DFT results

4H-SiC (P63mc), Al on Si's site next to B on Si's site, 4H polytype, charge 0, Cs symmetry by r2SCAN (remark: the structure may be metastable in r2SCAN) -> mean separation of the defect's boron atom from 2 neighbouring carbon atoms 1.635 Å, net spin magnetic moment 0 μ_B